Calculated properties

Q: What does LAK on r²SCAN geometries give for an In atom (bonded to 6 O at 2.08 to 2.45 Å) in a-In-Zn-O (cation ratio In:Zn = 1:1) (quenched structure 5, no defects) (remark: such values missed their lab check, which had only other elements; a learned potential made the glass)?
A: The C_Q(¹¹⁵In) is 154 MHz.

Q: What does PBEsol on HSE06 geometries give for the La_Hf-V_O associate in polar orthorhombic HfO2 in Pca2_1 (charge 0, spin 1/2, on the O site with 3 Hf at a mean 2.10 Å, about C1 symmetry, nucleus: O with 4 Hf at 2.12 to 2.24 Å, 2.17 Å from the atom with the most spin) (remark: the electron may be partly the host's own)?
A: The ¹⁷O A_iso is -10.7 MHz, the ¹⁷O anisotropic hfi parameter (A∥ − a)/2 is -1.20 MHz, the oxygen-17 quadrupole coupling constant (QCC) is -1.43 MHz and the Voronoi atomic spin population ρ is 0.010 electrons.

Q: What does LAK on r²SCAN geometries give for a Zn atom (bonded to 4 O; 3.58 Å from the defect) at interstitial H (charge +1; as a hydroxyl; nearest metals Zn at 2.4 Å, Zn at 2.6 Å, Zn at 2.8 Å, Ga at 2.9 Å and In at 3.0 Å) in amorphous In-Ga-Zn oxide (In:Ga:Zn = 1:1:2) (remark: such values missed their lab check; a learned potential made the glass; includes a lasting rearrangement of the glass)?
A: The ⁶⁷Zn quadrupolar coupling constant C_Q is 27.4 MHz.

Q: What does RPBE//rev-vdW-DF2 give for the reaction Al(CH3CH(CH2)CH3)(CH2CHCH2)* → Al(CH3CH(CH2)CH3)* + CH2CHCH2* on Al-terminated Ni2Al3(10-11) (remark: the saddle has no imaginary mode on a rigid slab; the barrier may be too low, as DFT didn't follow the whole path)?
A: The activation energy from the adsorbed reactant is 0.02 eV.

Task: estimate the r²SCAN+rVV10 result for the etch step (*Si)SiCl3 + Cl(g) → *Si• + SiCl4(g) (Cl• breaking the last Si-Si back bond; once the site has reacted with 2 Cl2) on Si0.5Ge0.5(100)(2×1) with one Cl per dimer atom (starting site geometry: one Si bound to Cl (2.05 Å), Cl (2.06 Å), Cl (2.06 Å) and Si (2.46 Å), cell area: 1.22 nm²) (remark: not checked against measurements; includes the strain of a crowded layer; one random arrangement of the alloy; without the halogen atom's spin-orbit coupling).
Answer: adsorption energy of the unreacted molecule (negative = exothermic) -0.38 eV, energy change of reaction, separated reactants to products after desorption -3.96 eV and energy change from the separated reactants to the products as adsorbed, desorption not included -4.29 eV

Q: What does RPBE//rev-vdW-DF2 give for the reaction Ir(CH2CHCHCH2)(Cp)* → Ir(Cp)* + CH2CHCHCH2* on Ir(111) precovered with 5.6 NH per nm² (A = 1.61 nm²) (remark: the layer has a lower arrangement that the search missed; counts from the reactant's rearranged layer; the top may be too high, as its layer is in a higher form than the reactant's; the search may have missed a lower arrangement of the layer; DFT didn't follow the whole path; it binds differently on the clean surface; the clean surface's value is doubtful)?
A: The change in apparent activation energy relative to the clean surface, both measured from the gas phase is 1.62 eV.

Task: estimate the optB88-vdW//rev-vdW-DF2 result for CH3C-covered Rh(100) (A = 1.16 nm²).
Answer: mean energy of formation per adsorbate from CH4(g) and H2(g) at 10.3 per nm² 1.52 eV

Q: What does rev-vdW-DF2//r²SCAN+rVV10 give for the reaction Ga-O-H* + Zr(NMe2)4 → Ga-O-Zr(NMe2)3* + HNMe2 (next cycle's ligand exchange; following O-H* + GaMe3 → O-GaMe2* + CH4 and then O-GaMe2* + H2O → O-GaMe(OH)* + CH4 and then O-GaMe(OH)* + H2O → O-Ga(OH)2* + CH4; the grafted Ga is bonded to one O and one OH of the surface) on SiO2(101) (α-cristobalite, 4.9 single silanols/nm²) (simulation cell of area 1.63 nm²) (remark: not checked against measurements; other bonds change too; the starting surface has a lower form)?
A: The final-state energy with the by-product desorbed, referenced to the isolated reactants is -1.23 eV, the net energy change for adsorption plus surface reaction, starting from separated reactants and excluding product desorption is -2.94 eV and the energy cost of releasing the product molecule from the surface into the gas phase is 1.71 eV.

Q: What does r²SCAN+rVV10 give for antipolar orthorhombic ZrO2 (Pbca) with 6.25% of the cations replaced by Al and 3.12% of the anions by Cl (fully relaxed Zr30Al2O62Cl2 supercell, one special quasi-random structure)?
A: The crystal volume per cation-sublattice site is 33.85 Å³.

Task: estimate the HSE06 result for an O vacancy with added H near the interface of SiO2 on Si(001) (0.3 Å into the Si from interface 1) (remark: one site in one model; its depth differs with its charge).
Answer: net spin moment, q = 0 1 Bohr magnetons, shortest bond distance from the H atom, to a neighbouring Si, charge state 0 1.462 angstrom, IAO atomic charge of H for the defect in charge state 0 -0.18 e and largest atomic Hirshfeld spin population, on Si, charge state 0 0.54 Bohr magnetons

Task: estimate the transition-state theory on RPBE with PBEsol's prefactor result for an isolated Bi adatom at the A-type step (square microfacet) of Ti(0001) (remark: the same calculation in r2SCAN+rVV10 missed its lab check on barriers).
Answer: hopping rate per path for step descent at 25 °C 0.0029 s⁻¹, hopping rate per path for step descent at 100 °C 2.7 s⁻¹, hopping rate per path for step descent at 250 °C 6500 s⁻¹ and hopping rate per path for step descent at 400 °C 490000 s⁻¹

Task: estimate the r²SCAN+rVV10 on r²SCAN geometries result for (0001) cleavage with Cu replacing Ru atoms at the fracture plane in Ru in P6_3/mmc (5.26 Cu atoms/nm² (1 per 3 primitive surface cells), charge-neutral supercell, cleaved between atomic layers 2.13 Å apart) (remark: not checked against measurements).
Answer: relaxed work of separation W_sep (both surfaces combined) 5.76 J/m^2

Q: What does PBEsol on rescaled r²SCAN geometries give for Cl bound to the B vacancy in NbB2 in P6/mmm (Cl in 1-fold B coordination) (remark: not checked against measurements; the real crystal is probably full of vacancies, unlike this ideal one; the small cell strains the interstitial, raising its energy)?
A: The binding energy E_b between the vacancy and the Cl interstitial (zero-point vibrations omitted, positive if binding is favourable) is 3.42 eV and the E_b(Cl–vacancy) for interstitial Cl (positive = bound, incl. r²SCAN ZPE) is 3.45 eV.

Task: estimate the LAK on r²SCAN geometries result for an O atom (bonded to 2 In and 1 Ga at 1.85 to 2.16 Å) in non-crystalline In–Ga–Zn oxide with [In]:[Ga]:[Zn] = 2:3:1 (quenched structure 8, no defects) (remark: such values missed their lab check; a learned potential made the glass).
Answer: ¹⁷O quadrupolar coupling constant C_Q 4.54 MHz

Task: estimate the PBEsol result for the band of the symmetric Al-O stretch of OH bonded to two Al and Ru (mixed with the Al-O stretch of O bonded to two Al and Ru; one mode per cell) at the reacting site after the step O-H* + RuCp2 → O-Ru(C5H5)* + CpH on surface-hydroxylated α-Al2O3(0001) with bridge-bonded OH at an areal density of 15.3 nm⁻² (simulation cell of 1.4 nm²) (remark: such values missed their lab check in r2SCAN+rVV10; the product may have lower forms; less sure, as it couples to atoms that were held).
Answer: harmonic vibrational frequency 624 1/cm

Q: What does r2SCAN give for an O atom (bonded to 4 In; 3.37 Å from the defect) at an O vacancy with one H 3.2 Å away (charge -1; as H on metal; the missing O was bonded to 1 In, 1 Ga and 1 Zn; the metals nearest to the vacant site are In at 1.7 Å, In at 2.0 Å, In at 2.3 Å, Zn at 2.3 Å and Zn at 3.7 Å) in non-crystalline In–Ga–Zn oxide with [In]:[Ga]:[Zn] = 5:1:6 (remark: such values missed their lab check; a learned potential made the glass; the structure isn't a minimum in HSE06; metals trap two of the electrons, and in HSE06 such forms are almost never as stable as charge +1)?
A: The ¹⁷O quadrupolar coupling constant C_Q is 2.09 MHz and the EFG tensor asymmetry is 0.81.